DFT-PBEsol run on MgZr2Rh (P4mm), +1% uniaxial strain along [110] finished: lowest q = 0 optical phonon frequency ν_opt (minus sign if imaginary) = 125.8 cm-1
rVV10 run on HfZrS₃Te (Cm), (100) plane strained biaxially by +0.75% finished: lowest q = 0 optical phonon frequency ν_opt (minus sign if imaginary) = 57.78 cm-1
DFT (r2SCAN) run on Sc3As2S (Immm), -2% biaxial strain in the (100) plane finished: lowest q = 0 optical phonon frequency ν_opt (minus sign if imaginary) = 123.8 cm-1
PET-OMat-S (machine-learned potential) run on WNi6Zn (P4/mmm), +2% biaxial strain in the (001) plane finished: lowest q = 0 optical phonon frequency ν_opt (minus sign if imaginary) = 130.7 cm-1
DFT (r2SCAN) run on In₂AlP₂As (I4̄m2), (001) plane strained biaxially by +0.8% finished: lowest q = 0 optical phonon frequency ν_opt (minus sign if imaginary) = 60.14 cm-1, mean phonon thermal conductivity κph at a temperature of 300 K = 22.18 W m⁻¹ K⁻¹, κL (⊥ c, 300 K) = 25.76 W m⁻¹ K⁻¹, κl,avg (300 K, no isotope scattering) = 22.22 W m⁻¹ K⁻¹
PET-OMat-S (machine-learned potential) run on Rh (R3̄m) finished: lowest q = 0 optical phonon frequency ν_opt (minus sign if imaginary) = 113.2 cm-1
DFT-PBEsol run on Na₂PbI₄ (Cmmm), +2.4% (001) biaxial strain, out-of-plane dimension fixed finished: lowest q = 0 optical phonon frequency ν_opt (minus sign if imaginary) = 30.22 cm-1, mean clamped-ion dielectric constant = 4.214, mean long-wavelength refractive index = 2.053
PET-OMAD-S (machine-learned potential) run on PbSnSSe (R3m), at 2 GPa finished: lowest q = 0 optical phonon frequency ν_opt (minus sign if imaginary) = 44.29 cm-1